Calculated properties

PBEsol on r²SCAN geometries run on the I2 stacking fault on (0001) in a random hcp Ru0.5Re0.5 alloy, without segregation (remark: the same calculation in r2SCAN missed its lab check) finished: fault energy = 529 mJ/m²
rev-vdW-DF2 run on C2H4 adsorbed on Mo(321) (remark: this method missed its lab check on binding energies) finished: harmonic free energy of adsorption at 10 Pa (200 °C) = -0.62 eV, harmonic free energy of adsorption at 10 Pa (300 °C) = -0.35 eV, harmonic free energy of adsorption at 10 Pa (400 °C) = -0.09 eV
transition-state theory on r²SCAN+rVV10 run on methylated a-SiO2 (SiOCH model) with 2.8 Si-CH3 and 1.4 OH per nm², reaction [CO2]H* + RuO4 → [CO2]ORuO2(OH)* at a full inhibitor layer of HCOOH (bound by HCOOH + OH* → CHO2* + H2O; 1.4 per nm²), less one molecule per cell,, at a gas pressure of 10 Pa, in a 1.45 nm² simulation cell (remark: not checked against measurements; one patch of a glass that a learned potential made; the slab may have a lower form; with estimated vibrations) finished: Arrhenius activation energy of the reaction from the adsorbed state (250 °C) = 0.79 eV, log10 of the prefactor of the reaction from the adsorbed state in s⁻¹ (250 °C) = 11.9, log10 of the rate constant of the reaction from the adsorbed state in s⁻¹ (250 °C) = 4.3, log10 of the reverse rate constant in s⁻¹ (250 °C) = -7.5, log10 of the reaction probability per collision (250 °C) = -6.7
LDA run on (La, Al) co-doped Ruddlesden-Popper Sr3Ti2O7 (2 La on Sr sites and 2 Al on Ti sites per 2 formula units), lowest arrangement found, stress-free, space group Cmcm, the ideal Ruddlesden-Popper cell's axes a ≤ b (remark: not checked against measurements) finished: lattice constant a = 3.782 Å, lattice constant b = 3.782 Å, lattice constant c = 19.968 Å, volume per formula unit = 142.79 Å³, mean bond angle at the anions that join octahedra = 174.1 degrees
r²SCAN+rVV10 run on clean (10-10)-oriented AlN surface, F atom (bonded to Al of the surface; F-surface Al 1.69 Å; one of 2 alike) of reacted SF6 (split into F3S (on N) and 3 × F (on Al)), coverage = 1.08/nm2 (remark: other products may be lower) finished: height above the adsorbate-free surface's top heavy atom = 1.6 Å
LAK on r²SCAN geometries run on β-Ga2O3 (C2/m) with Cl on 5.56% of the O sites (3.2×10²¹ cm⁻³), periodic array of neutral dopants, site beside 3 Ga (1 of them tetrahedral), at the undoped r2SCAN lattice, no spin-orbit coupling (remark: not checked against measurements) finished: Fermi level above the conduction band edge (undoped host with as many electrons in jellium) = 1.889 eV
r²SCAN+rVV10 on rescaled r²SCAN geometries run on iridium monosilicide (IrSi) [Pnma], oxygen trapped by the silicon vacancy (remark: not checked against measurements) finished: log10 of the vacancies per host atom needed to trap half of the O (100 °C) = -17.5, log10 of the vacancies per host atom needed to trap half of the O (400 °C) = -9.7, log10 of the vacancies per host atom needed to trap half of the O (800 °C) = -6.2
ωB97X-D3(BJ) run on gaseous PO(OMe)⁺, doublet, cation of: methoxooxophosphorus finished: Hirshfeld charge on the P atom = 0.82 e, Hirshfeld charge on the lone O on the central P = -0.12 e, Hirshfeld charge on the methoxo ligand = 0.30 e, Hirshfeld spin population on the P atom = 0.51, Hirshfeld spin population on the lone O on the central P = 0.31, Hirshfeld spin population on the methoxo ligand = 0.18
HSE06-D3(BJ)//r²SCAN+rVV10 run on hydroxylated MgO(111), with 13.1 bridging OH per nm², reaction O-H* + InMe3 → O-InMe2* + CH4 (first ligand exchange), computational cell spanning 0.91 nm^2 finished: computed gap of the thin slab with its surface states (before the step) = 3.84 eV, highest occupied level of the slab (before the step, relative to vacuum) = -4.51 eV, lowest unoccupied level of the slab (before the step, relative to vacuum) = -0.67 eV, computed gap of the thin slab with its surface states (at the transition state) = 3.40 eV, computed gap of the thin slab with its surface states (after the step, with any gaseous product gone) = 3.84 eV, highest occupied level of the slab (after the step, with any gaseous product gone, relative to vacuum) = -5.65 eV
PBEsol run on isolated Mo adatom on Zn(0001) (remark: the same calculation in r2SCAN+rVV10 missed its lab check on barriers; functionals disagree on its spin) finished: hopping diffusion barrier in the easiest direction = 0.924 eV
PBE0-D3(BJ)/SMD//B3LYP-D4 with no outer waters and a literature proton hydration energy run on aqueous equilibrium [TeCl(OH)3(H2O)2] + Cl⁻ + H⁺ ⇌ [TeCl2(OH)2(H2O)] + 2 H2O (remark: not checked against measurements, and ωB97M-V/SMD's mean absolute error on binding constants is 8.1 log units) finished: log10 of the equilibrium constant at 25 °C = 9.4
RPBE//rev-vdW-DF2 run on reaction Ni(tmeda)Cl2* → NiCl2* + tmeda* on Ni-terminated δ-Ni2Si(100) (axes b < a < c), tmeda: tetramethylethylenediamine (remark: may be bound too weakly, as this method favours another spin; the path may rise further; only an estimate, as no saddle converged) finished: activation barrier from the adsorbed reactant = 0.24 eV, energy of the transition state relative to the gas-phase reactant = -0.65 eV